[PBEsol on r2SCAN geometries] hafnium mononitride (HfN) in Fm-3m, No. 225, Sn_i diffusion (remark: not checked against measurements): activation energy for migration in three dimensions = 3.26 eV, solution energy at the highest saddle point, relative to bulk Sn = 16.45 eV, E_int − E_min, with E_int for the true interstitial and E_min for the lowest-energy form, on a host site = 2.95 eV, diffusion barrier between interstitial sites, excluding paths that rest on a host atom's site = 0.42 eV